Computed values

Crystal, Symmetry, Theory, Elastic constant (C11) [GPa], Elastic constant (C12) [GPa], Elastic constant (C13) [GPa], Elastic constant (C33) [GPa], Elastic constant (C44) [GPa], Elastic constant (C66) [GPa]
Na5Nd4Ge4O16F, I-4, r²SCAN, 139, 73.9, 62.8, 156, 43.0, 35.8